Calculated properties

When Sc_Mo point defect in suspended monolayer 2H-MoS₂ is calculated with rev-vdW-DF2 (remark: a lower bound, as the guest's own compounds aren't counted; not checked against measurements), the formation energy when neutral (Mo-rich, with Sc from hcp Sc) is 0.53 eV and the formation energy when neutral (S-rich, with Sc from hcp Sc) is -2.15 eV.
When the Cr_W-V_Se defect pair in a free-standing 2H-WSe₂ monolayer is calculated with hybrid DFT (HSE06) (remark: a hybrid suits the metal reservoir poorly; not checked against measurements), the formation energy when neutral (from bcc Cr, bcc W and solid Se) is 3.73 eV.